Calculated properties

Q: What does SevenNet-0 (machine-learned potential) give for rhombohedral CsKF2 (R-3m)?
A: The ΔEf is -2.65 eV atom⁻¹.

Task: estimate the GGA-PBEsol result for orthorhombic KYNiO3 (Imm2).
Answer: ΔEf -2.01 eV atom⁻¹

Task: estimate the GGA-PBE result for orthorhombic Na2TaNbO6 (Pmm2).
Answer: ΔEf -2.59 eV atom⁻¹

Q: What does r²SCAN+rVV10 give for Pt2Co2SiSn3 (Pm) (remark: doubtful: it includes the strain energy of another functional's geometry)?
A: The ΔEf is -0.31 eV atom⁻¹.